Simulation summary

crystal	symmetry	functional	density of states within about 0.4 eV of the Fermi level [states/eV per atom]	highest zone-centre vibration of the computed cell [cm⁻¹]	energy of mixing from InGaAl2Sb4 and InGaB2Sb4 in the Amm2 structure [meV/atom]
InGaAlBSb$_4$	Pm, No. 6	DFT (r2SCAN)	0.062	486.0	36.25